With PBEsol, we obtain for a (213̄0) slab of ScHf (P6̄m2, #187) an E_surf of 1.7 J/m².

Calculations on a neutral vacant O site (Va_O) in YPd₂O₄ (I4₁/a, #88) with r2SCAN yield a vacancy-induced change in total magnetic moment of 0.00 Bohr magnetons.

Calculations on the (11-24) surface of SrZnGe (P63/mmc) with r2SCAN yield an E_surf of 0.9 J/m².

With PBEsol, we obtain for a (101̄1) slab of GaZr₄N₃ (P6₃/mmc, #194) an E_surf of 2.1 J/m².